First-principles data

1. Sr6Lu17AgO32 [Pm]: r2SCAN, on the structure from HSE06 r2SCAN electronic dielectric constant ε<sub>∞</sub> 4.07
2. BeTiN<sub>2</sub> [P3m1]: r2SCAN, on the structure from r2SCANh r2SCAN electronic dielectric constant ε<sub>∞</sub> 9.30
3. Ba(OH)<sub>2</sub>·H<sub>2</sub>O [Pm]: r2SCAN, on the structure from r2SCAN+rVV10 r2SCAN electronic dielectric constant ε<sub>∞</sub> 2.77
4. IrSeI [F-43m]: r2SCAN, on the structure from r2SCAN+D4 r2SCAN electronic dielectric constant ε<sub>∞</sub> 8.99
5. MgNi(OH)<sub>6</sub> [P1]: r2SCAN, on the structure from r2SCAN+rVV10 r2SCAN electronic dielectric constant ε<sub>∞</sub> 4.33
6. NaBeP [Pnma]: r2SCAN, on the structure from LAK r2SCAN electronic dielectric constant ε<sub>∞</sub> 7.51
7. MgB<sub>2</sub>C<sub>2</sub> [Pnnm]: r2SCAN, on the structure from HSE06 r2SCAN electronic dielectric constant ε<sub>∞</sub> 7.70
8. Na<sub>2</sub>TiN<sub>2</sub> [P4/nmm]: r2SCAN, on the structure from HSE06 r2SCAN electronic dielectric constant ε<sub>∞</sub> 6.08